Simulation summary

Calculations on hexagonal copper(II) selenide (#194) (initial structure: NiAs type) with PBE+D3 (remark: doubtful: it includes the strain energy of another functional's geometry) yield an energy relative to the P63/mmc phase of -31.06 meV/atom.
Calculations on orthorhombic CoNi2Ge6 (#71) with LDA yield a calculated band gap of 0.00 eV.
Calculations on dhcp aluminum (#194) (3 GPa) with MEAM (force field) yield a frequency of the lowest Γ-point optical mode (negative values denote imaginary frequencies) of 98.07 1/cm.
With PBEsol, we obtain for monoclinic Sb2ScAlO6 (#12) a formation energy per atom of -2.12 eV per atom.